formula  space group  system  method  surface formation energy [J/m2]
ZnCu2GeTe2S2  P1, triclinic  (010) slab  r2SCAN+rVV10  0.61